Simulation summary

r2SCAN gives a Si dangling-bond site (backing atoms Si, Si, O) with incorporated hydrogen in the vicinity of the interface of HfSiO4 with (001)-oriented Si (0.6 Å deep in Si, interface 2, bottom Si(001)/HfSiO4 interface) (remark: one site in one model; a lower structure may be missing; the same calculation in HSE06 missed its lab check) a binding energy (positive if bound) relative to interstitial H 7.9 Å into the Si (Fermi level at the VBM of Si) of 2.14 eV, a binding energy (positive if bound) relative to interstitial H 7.9 Å into the Si (Fermi level at mid-gap of Si) of 2.61 eV and a binding energy (positive if bound) relative to interstitial H 7.9 Å into the Si (Fermi level at the CBM of Si) of 2.59 eV.